DFT results

Calculations on the initial uptake of HfCl4 after the inhibitor 3-hexyne (100 Pa; a full layer wherever it stays) on bare Cu(111) versus amorphous SiO2 with 4.1 OH per nm² (precursor at 10 Pa) with transition-state theory on r2SCAN+rVV10 (no better than guessing on published processes) (remark: this method missed its lab check on sticking probabilities; first steps on ideal surfaces, not a film's selectivity; one patch of a glass that a learned potential made; the limits are for a further step that takes 1 s or no time; the slab has a lower form; this approach missed its lab check on selectivity; uptake on Cu(111) is rough) yield a lower limit of log10 of the uptake rate on Cu(111) over that on SiO2 (250 °C) of -10.5, a lower limit of log10 of the uptake rate on Cu(111) over that on SiO2 (350 °C) of -11.3, a upper limit of log10 of the uptake rate on Cu(111) over that on SiO2 (250 °C) of -0.1 and a upper limit of log10 of the uptake rate on Cu(111) over that on SiO2 (350 °C) of -0.3.